Computed values

We ran ωB97X-D3(BJ) on gaseous OsH3⁻ (triplet, anion of: osmium trihydride) (remark: a ground state's spin is unsure) and found that its Hirshfeld charge on the Os atom is -0.44 e, its least positive Hirshfeld charge on one H atom is -0.26 e, its most positive Hirshfeld charge on one H atom is -0.15 e, its Hirshfeld spin population on the Os atom is 1.96, its lowest Hirshfeld spin population on one H atom is 0.01 and its highest Hirshfeld spin population on one H atom is 0.02.

When gaseous OsF3 (name: osmium trifluoride) is calculated with ωB97X-D3(BJ), the Hirshfeld charge on the Os atom is 0.58 e, the least positive Hirshfeld charge on one F atom is -0.20 e, the most positive Hirshfeld charge on one F atom is -0.19 e, the Hirshfeld spin population on the Os atom is 2.49, the lowest Hirshfeld spin population on one F atom is 0.14 and the highest Hirshfeld spin population on one F atom is 0.19.

When gaseous OsI3 (name: osmium triiodide) is calculated with ωB97X-D3(BJ), the Hirshfeld charge on the Os atom is 0.11 e, the least positive Hirshfeld charge on one I atom is -0.06 e, the most positive Hirshfeld charge on one I atom is 0.02 e, the Hirshfeld spin population on the Os atom is 2.23 and the Hirshfeld spin population on each I atom is 0.26.

When gaseous OsOF3 (name: trifluorooxoosmium) is calculated with ωB97X-D3(BJ), the Hirshfeld charge on the Os atom is 0.71 e, the Hirshfeld charge on the O atom is -0.15 e, the least positive Hirshfeld charge on one F atom is -0.20 e, the most positive Hirshfeld charge on one F atom is -0.18 e, the Hirshfeld spin population on the Os atom is 0.82 and the Hirshfeld spin population on the O atom is -0.07.

We ran ωB97X-D3(BJ) on gaseous OsCp⁻ (triplet, anion of: (cyclopentadienyl)osmium) (remark: a ground state's spin is unsure) and found that its Hirshfeld charge on the Os atom is -0.43 e, its Hirshfeld charge on the cyclopentadienyl ligand is -0.57 e, its Hirshfeld spin population on the Os atom is 1.73 and its Hirshfeld spin population on the cyclopentadienyl ligand is 0.27.

When gaseous OsMe3 (name: trimethylosmium) is calculated with ωB97X-D3(BJ), the Hirshfeld charge on the Os atom is 0.30 e, the Hirshfeld charge on each methyl ligand is -0.10 e, the Hirshfeld spin population on the Os atom is 0.98 and the Hirshfeld spin population on each methyl ligand is 0.01.